LAK on r2SCAN geometries gives an O atom (bonded to 2 In, 1 Ga and 1 Zn at 1.98 to 2.30 Å) in a-InGaZnO4 (low density, 5.53 g/cc) (defect-free, quenched sample 7) (remark: such values missed their lab check; a learned potential made the glass) a quadrupole coupling C_Q of ¹⁷O of 2.91 MHz.